Computed values

Q: What does PET-OMat-S (machine-learned potential) give for Y2Sn3Si2 in C2/m?
A: The energy of formation is -0.40 eV/atom.